{"compound": "S2 Sc4 Se1 Si1", "space_group": "P2/m", "method": "r2SCAN meta-GGA", "absorption cross section per particle volume (C_abs/V) for a small sphere immersed in water, 400 to 700 nm [μm²/μm³]": 21, "absorption cross section per particle volume (C_abs/V) for a small sphere immersed in water, 700 to 1350 nm [μm²/μm³]": 14}
{"compound": "ScPd2Au", "space_group": "P4/mmm", "method": "r2SCAN meta-GGA", "absorption cross section per particle volume (C_abs/V) for a small sphere immersed in water, 400 to 700 nm [μm²/μm³]": 8.9, "absorption cross section per particle volume (C_abs/V) for a small sphere immersed in water, 700 to 1350 nm [μm²/μm³]": 2.3}
{"compound": "C2 Nb1 P2 Ti3", "space_group": "P3m1", "method": "r2SCAN meta-GGA", "absorption cross section per particle volume (C_abs/V) for a small sphere immersed in water, 400 to 700 nm [μm²/μm³]": 12, "absorption cross section per particle volume (C_abs/V) for a small sphere immersed in water, 700 to 1350 nm [μm²/μm³]": 5.3}
{"compound": "Ca2Ag", "space_group": "Pnma", "method": "r2SCAN meta-GGA", "absorption cross section per particle volume (C_abs/V) for a small sphere immersed in water, 400 to 700 nm [μm²/μm³]": 68, "absorption cross section per particle volume (C_abs/V) for a small sphere immersed in water, 700 to 1350 nm [μm²/μm³]": 4.7}
{"compound": "YRh2Cu3", "space_group": "P6/mmm", "method": "r2SCAN meta-GGA", "absorption cross section per particle volume (C_abs/V) for a small sphere immersed in water, 400 to 700 nm [μm²/μm³]": 15, "absorption cross section per particle volume (C_abs/V) for a small sphere immersed in water, 700 to 1350 nm [μm²/μm³]": 4.2}
{"compound": "Ba1 Mo6 Se8", "space_group": "R-3", "method": "r2SCAN meta-GGA", "absorption cross section per particle volume (C_abs/V) for a small sphere immersed in water, 400 to 700 nm [μm²/μm³]": 5.6, "absorption cross section per particle volume (C_abs/V) for a small sphere immersed in water, 700 to 1350 nm [μm²/μm³]": 2.2}
{"compound": "Y2PdAu3Ge4", "space_group": "P-4m2", "method": "r2SCAN meta-GGA", "absorption cross section per particle volume (C_abs/V) for a small sphere immersed in water, 400 to 700 nm [μm²/μm³]": 18, "absorption cross section per particle volume (C_abs/V) for a small sphere immersed in water, 700 to 1350 nm [μm²/μm³]": 5.1}
{"compound": "La5PdAg4", "space_group": "P4/mmm", "method": "r2SCAN meta-GGA", "absorption cross section per particle volume (C_abs/V) for a small sphere immersed in water, 400 to 700 nm [μm²/μm³]": 25, "absorption cross section per particle volume (C_abs/V) for a small sphere immersed in water, 700 to 1350 nm [μm²/μm³]": 8.6}
{"compound": "Al3 Cu1 La3 Pd2", "space_group": "P-62m", "method": "r2SCAN meta-GGA", "absorption cross section per particle volume (C_abs/V) for a small sphere immersed in water, 400 to 700 nm [μm²/μm³]": 18, "absorption cross section per particle volume (C_abs/V) for a small sphere immersed in water, 700 to 1350 nm [μm²/μm³]": 4.5}
{"compound": "Dy1 Ir1 Si3", "space_group": "I4mm", "method": "r2SCAN meta-GGA", "absorption cross section per particle volume (C_abs/V) for a small sphere immersed in water, 400 to 700 nm [μm²/μm³]": 11, "absorption cross section per particle volume (C_abs/V) for a small sphere immersed in water, 700 to 1350 nm [μm²/μm³]": 4.7}
{"compound": "Al1 Fe2 Si1", "space_group": "Pm-3m", "method": "r2SCAN meta-GGA", "absorption cross section per particle volume (C_abs/V) for a small sphere immersed in water, 400 to 700 nm [μm²/μm³]": 14, "absorption cross section per particle volume (C_abs/V) for a small sphere immersed in water, 700 to 1350 nm [μm²/μm³]": 9.5}
{"compound": "Fe2 Rh1 Ti3", "space_group": "P4/mmm", "method": "r2SCAN meta-GGA", "absorption cross section per particle volume (C_abs/V) for a small sphere immersed in water, 400 to 700 nm [μm²/μm³]": 11, "absorption cross section per particle volume (C_abs/V) for a small sphere immersed in water, 700 to 1350 nm [μm²/μm³]": 4.3}
{"compound": "In1 La1 Ru1", "space_group": "Pnma", "method": "r2SCAN meta-GGA", "absorption cross section per particle volume (C_abs/V) for a small sphere immersed in water, 400 to 700 nm [μm²/μm³]": 13, "absorption cross section per particle volume (C_abs/V) for a small sphere immersed in water, 700 to 1350 nm [μm²/μm³]": 4.2}
{"compound": "Bi2 Sb1 Zr3", "space_group": "Cmcm", "method": "r2SCAN+rVV10", "absorption cross section per particle volume (C_abs/V) for a small sphere immersed in water, 400 to 700 nm [μm²/μm³]": 12, "absorption cross section per particle volume (C_abs/V) for a small sphere immersed in water, 700 to 1350 nm [μm²/μm³]": 4.2}
{"compound": "Ca2Au3Zn4Sn", "space_group": "P-4m2", "method": "r2SCAN meta-GGA", "absorption cross section per particle volume (C_abs/V) for a small sphere immersed in water, 400 to 700 nm [μm²/μm³]": 22, "absorption cross section per particle volume (C_abs/V) for a small sphere immersed in water, 700 to 1350 nm [μm²/μm³]": 4.1}
{"compound": "Ga4 La2 Sr1", "space_group": "Immm", "method": "r2SCAN meta-GGA", "absorption cross section per particle volume (C_abs/V) for a small sphere immersed in water, 400 to 700 nm [μm²/μm³]": 19, "absorption cross section per particle volume (C_abs/V) for a small sphere immersed in water, 700 to 1350 nm [μm²/μm³]": 5.5}